DFT results

* tetragonal ReTc2Si (space group P4/mmm), (1 0 3) face: r²SCAN work function Φ 4.55 eV
* half-Heusler MgCuSn, (1 0 0) face: r²SCAN work function Φ 4.06 eV